DFT results

gaseous Cr(acac)⁻, septet, anion of: (acetylacetonato)chromium by B2GP-PLYP-D3(BJ)//ωB97X-D3(BJ) (remark: the triplet is spin-contaminated, so the true gap may differ much) -> electronic energy of the triplet relative to the septet 0.33 eV